short-circuited TiB2(0001)/Pca2_1-ZrO2(001)/TiB2(0001) heterostructure with each electrode terminated by its B plane, thickness 8 cation planes, AlB2-structured TiB2 strained in plane to the ferroelectric, atomically sharp interfaces, monodomain, polarization with respect to the cubic fluorite phase by PBEsol with a finer k-mesh on r²SCAN+rVV10 geometries (remark: the same calculation in r2SCAN+rVV10 missed its lab check; includes any change in the interface's bonding) => change in the electron barrier on polarization switching (pointing away from the electrode minus toward it) -0.63 eV
short-circuited Mo(110)/Hf0.5Zr0.5O2(001)/Mo(110) capacitor with a polar Pca2_1 film, 8 cation planes thick, ordered alloy, bcc Mo strained to fit the film, abrupt single-domain model, polarization counted from cubic fluorite, with Hf in place of all the outermost cations at its top interface, at the bottom electrode by r²SCAN+rVV10 (remark: this method missed its lab check; includes any change in the interface's bonding) => change in the electron barrier on polarization switching (pointing away from the electrode minus toward it) -0.07 eV, effective screening length -0.006 Å
short-circuited Ru(0001)/Hf0.5Zr0.5O2(111)/Ru(0001) capacitor with a polar Pca2_1 film, 6 cation planes thick, ordered alloy, hcp Ru strained to fit the film, abrupt single-domain model, polarization counted from cubic fluorite, with Mo in place of the metal of the electrode's first plane at its top interface, at the top electrode by PBEsol on r²SCAN+rVV10 geometries (remark: the same calculation in r2SCAN+rVV10 missed its lab check; includes any change in the interface's bonding) => change in the electron barrier on polarization switching (pointing away from the electrode minus toward it) -0.12 eV
a shorted capacitor of polar (Pca21) Hf0.5Zr0.5O2 (001) between RuAl(110) electrodes, 8 cation planes thick, ordered alloy, CsCl-type RuAl strained to fit the film, abrupt single-domain model, polarization counted from cubic fluorite, with 1 O removed for each outermost cation at its top interface, at the top electrode by RPBE on r²SCAN+rVV10 geometries (remark: the same calculation in r2SCAN+rVV10 missed its lab check; a band edge may be pinned at the Fermi level; includes any change in the interface's bonding) => change in the electron barrier on polarization switching (pointing away from the electrode minus toward it) 1.03 eV
FE PbZr0.5Ti0.5O3 (tetragonal, P4mm, (001) orientation) between the Rh-terminated faces of two RhAl(001) electrodes shorted together, 16 cation planes thick, ending in (Zr,Ti)O2 below and PbO above, ordered alloy, CsCl-type RhAl strained to fit the film, abrupt single-domain model, at the bottom electrode by PBEsol on r²SCAN+rVV10 geometries (remark: the same calculation in r2SCAN+rVV10 missed its lab check; the electrode is strained by up to 5.2%; a band edge is near the Fermi level in r2SCAN+rVV10, so carriers may spill into the film; includes any change in the interface's bonding) => change in the electron barrier on polarization switching (pointing away from the electrode minus toward it) 1.40 eV
short-circuited metal-ferroelectric-metal capacitor with (001)-oriented Pca21 Hf0.5Zr0.5O2 and IrAl(110) electrodes, 8 cation layers thick, ordered alloy, CsCl-type IrAl strained to match the film, abrupt interfaces, single domain, polarization relative to cubic fluorite by r²SCAN+rVV10 (remark: this method missed its lab check; includes any change in the interface's bonding) => change in the electron barrier on polarization switching (pointing away from the electrode minus toward it) -0.27 eV, effective screening length -0.021 Å
wurtzite Al0.86B0.14N(0001) capacitor with short-circuited Mo(111) electrodes, abrupt-interface single-domain slab with 8 cation planes, minority cations forming ordered zigzag chains, film lattice imposed in plane on bcc Mo by r²SCAN+rVV10 (remark: this method missed its lab check; includes any change in the interface's bonding) => change in the electron barrier on polarization switching (pointing away from the electrode minus toward it) 0.82 eV, effective screening length 0.027 Å
short-circuited TiN(111)/Pca2_1-Hf0.5Zr0.5O2(001)/TiN(111) heterostructure with each electrode terminated by its Ti plane, 8 cation planes thick, ordered alloy, rock-salt TiN strained to fit the film, abrupt single-domain model, polarization counted from cubic fluorite, with Nb in place of the metal of the electrode's first plane at its top interface, at the top electrode by RPBE on r²SCAN+rVV10 geometries (remark: the same calculation in r2SCAN+rVV10 missed its lab check; includes any change in the interface's bonding) => change in the electron barrier on polarization switching (pointing away from the electrode minus toward it) -0.79 eV